Formula & Space group & Functional & Bulk elastic modulus [GPa] \\
\hline
PtCu$_{5}$ & P-62m & PET-OMat-S (machine-learned potential) & 156 \\